First-principles data

| crystal | symmetry | theory | lightness (L*) | a* (CIELAB colour) | yellowness (b*) | CIELAB chroma |
|---|---|---|---|---|---|---|
| La$_2$Ga$_3$Al$_2$ | Cmcm, #63 | r²SCAN | 81 | -1 | 1 | 1 |
| BaScMgPt$_2$ | I$\bar{4}$m2, #119 | r²SCAN | 72 | 11 | 5 | 12 |
| CuAu$_4$Al | Cmmm, #65 | r²SCAN | 88 | 5 | 9 | 10 |
| Ag$_4$Zn$_5$Ga$_2$ | P2/m, #10 | r²SCAN | 90 | -1 | 1 | 2 |
| Sr2Pd6AlSi | C2/m | r²SCAN | 76 | 1 | -4 | 4 |
| Sr$_3$Au$_4$ | R$\bar{3}$, #148 | r²SCAN | 73 | 2 | 0.00 | 2 |
| RbMo3S3 | P6_3/m | r²SCAN | 66 | 0.00 | -10 | 10 |
| Ca$_2$Zn$_{15}$Ga$_2$ | R$\bar{3}$m, #166 | r²SCAN | 87 | -1 | -2 | 2 |
| A15 Ti$_3$Pd | - | r²SCAN | 83 | -3 | 14 | 15 |
| TiH$_2$Te$_2$ | C2/m, #12 | r²SCAN+rVV10 | 58 | -6 | -1 | 6 |
| La$_4$YC$_{10}$ | Fmmm, #69 | r²SCAN | 87 | 0.00 | 60 | 60 |
| Pd$_5$Ag$_2$Zn | I4/mmm, #139 | r²SCAN | 83 | -1 | 6 | 6 |